Formula & Symmetry & Case & Functional & Result \\
\hline
Ba2Pb & Pnma, orthorhombic & - & r²SCAN & bulk modulus 20 GPa \\
In3Ru & P4_2/mnm, tetragonal & (111) slab & r²SCAN & work function 4.06 eV \\
Bi3S6Sb & P2_1/m, monoclinic & - & HSE06 & computed band gap 1.51 eV \\
PtTe & R-3m, rhombohedral & - & G0W0 from HSE06 with spin-orbit coupling & margin of the class by G0W0 0.07 eV \\
wurtzite-derived Mg2SbN3 & Cmc21 & - & r2SCANh & computed least direct gap 2.71 eV; density 4.39 g/cm³; energy above competing phases 6 meV/atom \\
ZnCrO(PO4) & C2/c & - & HSE06 & largest atomic moment 2.37 μB; magnetisation 0.00 T; lead of parallel spins over the best other order -18 meV per magnetic atom \\
MgPtBi & F-43m & - & r²SCAN & net moment 0.00 μB/atom \\
MnCo3Ga2 & Cmmm & - & r2SCAN+DMFT at 600 K with a fixed double counting, paramagnetic & paramagnet's gap by DMFT 0.0 eV; largest instantaneous local moment along one axis by DMFT 3.59 μB; lasting local moment by DMFT 3.40 μB \\
stishovite (silica) & P4_2/mnm, tetragonal & - & diffusion Monte Carlo on cohesion (with LDA's fixed nodes, against r2SCAN) & correction by diffusion Monte Carlo to the cohesive energy 0.04 eV per atom \\
CoSc2Zr & Pnma, orthorhombic & - & r2SCAN+DMFT at 600 K with a fixed double counting, paramagnetic & paramagnet's gap by DMFT 0.0 eV; mass enhancement by DMFT 1.04; electronic heat capacity coefficient γ by DMFT, per formula unit 9.6 mJ/(mol K²); largest instantaneous local moment along one axis by DMFT 1.37 μB; paramagnet's largest lasting local moment along one axis by DMFT 0.07 μB \\
SrZnO2 (strontium zinc oxide) & Pnma, orthorhombic & (011) slab & r²SCAN & surface energy 1.21 J/m2 \\
RhZn4 & I4/m, tetragonal & - & r²SCAN & mass that the first step gives off as Zn 17.9 % \\